Zn2Cd4Se2Te3S [P1] by LDA (remark: doubtful: it includes the strain energy of another functional's geometry) => energy of mixing from Cd2ZnSeTe2 and Cd2ZnSeS2 in the Cmc21 structure 9.660 meV/atom